Computed values

Ag2GeSiS4(110) surface [Pmn21] (10.3 Å thin film) was studied in HSE06, where its computed band gap equals 2.92 eV.
Within HISS, AlNi5(10-10) surface [P-62m] (14.9 Å thin film) is found to have a computed band gap of 0.00 eV.
Within r2SCAN, a film with its surfaces parallel to the (100) planes of Al2NbTa2 (≈14-Å-thick layer, indices in the ordered crystal's lattice basis) is found to have a computed band gap of 0.00 eV.
Within HSE06, ZnRh2Y2(010) surface [Immm] (11.6 Å thin film) is found to have a computed band gap of 0.00 eV.
Al2BaS4 [P4/nbm] was studied in rev-vdW-DF2, where its computed band gap equals 3.64 eV. Experiment gives Al2BaS4 (cubic, Pa-3) a band gap of 4.1 eV.
An ultrathin sheet of WNb2S4Se2 [Cm] (2 monolayers) was studied in HSE06+D3(BJ), where its computed band gap equals 0.00 eV.
Pd5Fe2 [C2/c] was studied in HSE06, where its computed band gap equals 0.00 eV.
Ga4NAs2Sb [Fmm2] was studied in HSE06, where its computed band gap equals 1.00 eV.
Within HSE06, Pt3NiRh4Ge4 [P-43m] is found to have a computed band gap of 0.00 eV.
Within r²SCAN+SOC, the (110) surface of B2 ScPt [Pm-3m] (13.8 Å film) is found to have a computed band gap of 0.00 eV. Experimentally, bulk ScPt (CsCl type, Pm-3m) has a band gap of 0 eV (a metal, no gap).
SnH2F2 [P21] was studied in HSEsol, where its computed band gap equals 4.47 eV.
SrPdAuAsSb [P4/nmm] was studied in HSE06, where its computed band gap equals 0.00 eV.
The (001) surface of IrPTe [P213] (9.0 Å film) was studied in PBEsol, where its computed band gap equals 0.18 eV.
Within r2SCAN, GaMn2Mo(110) surface [P4/mmm] (8.4 Å thin film) (remark: doubtful) is found to have a computed band gap of 0.00 eV.
AgCaBa4(110) surface [P4/mmm] (8.7 Å thin film) was studied in HSE06, where its computed band gap equals 0.00 eV.
Within HSE06, the (100) surface of Lu2TlF7 [Cmmm] (13.7 Å film) is found to have a computed band gap of 6.47 eV.
Within r2SCAN, ZnScMg2(110) surface [P4mm] (4.4 Å thin film) is found to have a computed band gap of 0.00 eV.
Cd2Mg2S3Te(11-20) surface [P3m1] (4.2 Å thin film) was studied in r²SCAN+D3(BJ), where its computed band gap equals 3.12 eV.
Within AM05, ZrRu2SiGe [I4mm] is found to have a computed band gap of 0.00 eV.
Within r2SCAN, GaGeSb [R-3m] is found to have a computed band gap of 0.00 eV.
Within OFR2, Pt2Nb3Ti4 [P-3m1] is found to have a computed band gap of 0.00 eV.
Al2Ga3As3Sb2(010) surface [Cm] (4.1 Å thin film) was studied in HSE06, where its computed band gap equals 2.13 eV.
The (11-20) surface of Cd3HgZnS5 [R3m] (6.1 Å film) was studied in HSE06, where its computed band gap equals 2.53 eV.
Within HSEsol, Al5Pd2Ba(100) surface [Immm] (10.4 Å thin film) is found to have a computed band gap of 0.00 eV.
Within WC, a (001) film of HfTaSi (about 7 Å thick (on the ordered crystal's own axes), with Ti for the outermost Hf) is found to have a computed band gap of 0.00 eV.
Within HSEsol, NiNb2(100) surface [I4/mcm] (9.2 Å thin film) is found to have a computed band gap of 0.00 eV.
Bi3Sr2(001) surface [Pnna] (6.6 Å thin film) was studied in HSE06, where its computed band gap equals 0.00 eV.
Within WC, the (001) surface of Sc4In2O [I4/mmm] (22.6 Å film) is found to have a computed band gap of 0.00 eV.
A film with its surfaces parallel to the (100) planes of MnBaN3 (≈8-Å-thick layer, indices in the ordered crystal's lattice basis) was studied in HISS, where its computed band gap equals 0.00 eV.
Pd2Te(001) surface [I4/mmm] (16.5 Å thin film) was studied in HSE06, where its computed band gap equals 0.00 eV.
Within HSE06, Nb3SiN(110) surface [Cmcm] (12.5 Å thin film) is found to have a computed band gap of 0.00 eV.
Ta2ZrC3 [C2/c] was studied in PBEsol, where its computed band gap equals 0.00 eV.